Calculated properties

Compound; Symmetry; Method; Result
CaBr4; P-1, triclinic; r2SCAN+rVV10 shifted to the HSE06 gap; calculated onset–gap separation (E_onset − E_gap) 0.22 eV
K2NiI2Br2; Fmmm, orthorhombic; r2SCAN+U+rVV10 shifted to the HSE06 gap; "calculated onset–gap separation (E_onset − E_gap) 0.30 eV; ideal solar conversion efficiency of a 0.5 micron thick PV cell without phonon-assisted absorption 13.1 %"
BaRuV2O8; C2/m, monoclinic; r2SCAN shifted to the HSE06 gap; "calculated onset–gap separation (E_onset − E_gap) 0.17 eV; energy at which direct absorption first reaches 10 per micrometre 1.70 eV; optical absorption coefficient for vertical transitions at a wavelength of 589 nm 16 per μm; ideal solar conversion efficiency of a 0.5 micron thick PV cell without phonon-assisted absorption 20.7 %"
Li2Cu2PaTe4; C2/m, monoclinic; r2SCAN+rVV10 shifted to the HSE06 gap; "calculated onset–gap separation (E_onset − E_gap) 0.10 eV; energy at which direct absorption first reaches 10 per micrometre 1.80 eV; ideal solar conversion efficiency of a 0.5 micron thick PV cell without phonon-assisted absorption 8.2 %"